Simulation summary

| crystal | space group | case | method | result |
|---|---|---|---|---|
| LiSiON | Pca21 | - | r²SCAN | average self-force constant of Li 74 N/m; average self-force constant of Si 638 N/m; average self-force constant of O 296 N/m; average self-force constant of N 443 N/m |
| cubic BaPtGe | #198 | - | PBEsol with spin–orbit coupling | plasma frequency 2.2 eV; rms Fermi velocity √⟨v_F²⟩ 0.47 ×10⁶ m/s; D(E_F) including both spins 0.22 per eV per atom; λ 0.20; transport electron-phonon coupling constant 0.19; phonon energy at 50% of the integrated transport EPC strength λ_tr 11 meV |
| orthorhombic silver gallium sulfide | - | - | r²SCAN | square root of the per-axis mean-square displacement (MSD) of Ag at 0 K 0.054 Å; square root of the per-axis mean-square displacement (MSD) of Ga at 0 K 0.044 Å; square root of the per-axis mean-square displacement (MSD) of S at 0 K 0.052 Å |
| tetragonal TaVO4 | #109 | absolute temperature 600 K | r²SCAN+U | median heat-carrier MFP 20 nm; median v_g of heat-carrying phonons 3.2 km s⁻¹; median relaxation time τ of the heat carriers 5.6 ps |